Simulation summary

We ran HSE06 on Sr2MnAs2 [Ibam] and found that its theoretical energy band gap is 1.8 eV.
We ran r²SCAN on C2PS3Y6 [#12] and found that its elastic constant C44 is 78.4 GPa, its elastic constant C55 is 79.6 GPa, its elastic constant C66 is 76.0 GPa, its elastic constant C15 is -16.0 GPa, its elastic constant C25 is 16.7 GPa and its elastic constant C35 is 0.0 GPa.
We ran r2SCAN+rVV10 on CdBeTe2 [Pmn21] and found that its a-axis hole effective mass is 0.20 m0, its hole effective mass along c is 0.94 m0 and its m_h* along b is 44 m0.
When C10H12Cl2O4 [#14] is calculated with r2SCAN+rVV10 shifted to the HSE06 gap, the refractive index at 37° from [001] at a wavelength of 589 nm is 1.56, the RI at 589 nm (along b) is 1.74 and the refractive index at 589 nm in a direction 45° from the a axis is 2.11.
When NiSc3Zn8 [#160] is calculated with r²SCAN, the Sc 3d PDOS per atom integrated over occupied states is 2.2, the centroid of the occupied Sc 3d PDOS (E_F = 0) is -1.70 eV, the Ni 3d PDOS per atom integrated over occupied states is 9.0, the centroid of the occupied Ni 3d PDOS (E_F = 0) is -1.64 eV, the Zn 3d PDOS per atom integrated over occupied states is 10 and the centroid of the occupied Zn 3d PDOS (E_F = 0) is -7.68 eV.
When BPrPt3 [#99] is calculated with r²SCAN, the ⟨V_Bader⟩(Pr) is 17.2 Å³, the ⟨V_Bader⟩(Pt) is 19.6 Å³ and the ⟨V_Bader⟩(B) is 7.0 Å³.
When AlMnSi [#62] is calculated with r²SCAN, the conduction-band effective mass along c is 1.1 m0, the conduction-band effective mass along b is 1.1 m0 and the m_e* along a is 2.5 m0.
When AlCrGa2O6 [#146] is calculated with r2SCAN+U, the ⟨V_Bader⟩(Ga) is 7.1 Å³, the ⟨V_Bader⟩(Al) is 3.2 Å³, the ⟨V_Bader⟩(Cr) is 7.6 Å³ and the ⟨V_Bader⟩(O) is 11.5 Å³.
We ran r²SCAN on Zn3Zr [#194] and found that its reflectance at 450 nm is 48 %, its reflectance at 550 nm is 51 %, its reflectance at 633 nm is 52 % and its reflectance at 650 nm is 53 %.
We ran r2SCAN+rVV10 on Y4GeBi2 [I-42d] and found that its N_4d(E_F) of Y in states/(eV·Y atom) is 0.51, its N_4s(E_F) of Ge in states/(eV·Ge atom) is 0.003, its N_4p(E_F) of Ge in states/(eV·Ge atom) is 0.079, its N_6s(E_F) of Bi in states/(eV·Bi atom) is 0.006 and its N_6p(E_F) of Bi in states/(eV·Bi atom) is 0.065.
We ran r²SCAN on Ti3ZnAl2 [P4/mmm] (remark: metallic, and in good metals electrons carry most of the heat) and found that its carrier thermal conductivity LσT at room temperature calculated with PBEsol is 29 W m-1 K-1, its ratio of bulk modulus to shear modulus is 1.55, its v_l is 6.92 km s⁻¹, its transverse elastic wave velocity v_t is 4.08 km s⁻¹, its Debye sound velocity v_D is 4.52 km s⁻¹, its Debye temp. is 535 K and its minimum lattice thermal conductivity is 1.3 W m-1 K-1.
We ran r²SCAN on Co2Sn2TaV [#6] and found that its distance to the convex hull is 15 meV atom⁻¹, its crystal binding energy relative to isolated atoms is 4.93 eV per atom, its crystal density is 9.76 g/cm^3 and its formation energy with SOC is -0.160 eV per atom.
We ran r²SCAN on K5O6Os [#12] and found that its average osmium spin moment with its induced spin polarisation included is 1 Bohr magnetons.
We ran r²SCAN on the 119Sn Mössbauer spectrum of YRh3Sn2 [P6mm] and found that its Sn Mössbauer isomer shift with respect to CaSnO3 or SnO2 is 1.55 mm/s, its Sn quadrupole splitting is 1.61 mm/s, its tin electric field gradient (V_zz) is -19.4 ×10²¹ V/m² and its Sn quadrupolar asymmetry parameter η_Q is 0.00.
When C8H12N2NiO4S [#26] is calculated with r2SCAN+rVV10, the bulk modulus is 42 GPa.
We ran r²SCAN on Na3MnCr2Se6 [C2/m] and found that its magnetization M is 0.8 Bohr magnetons per atom.